Calculated properties

Formula, Case, Theory, Remark, d_min(Be–As) at the defect [angstrom], d(Li–Be) at the defect [angstrom]
cubic AsGa, "pair made of a beryllium atom occupying a gallium lattice site and interstitial lithium, charge 0, C3v symmetry", RPBE at r2SCAN's lattice, may depend on the cell's size and k-points, 2.226, 2.416